When TiH2 (space group P4_2/mnm, No. 136) is calculated with LDA (VWN) (remark: doubtful: it includes the strain energy of another functional's geometry), the energy relative to the fluorite structure is 259.9 meV/atom.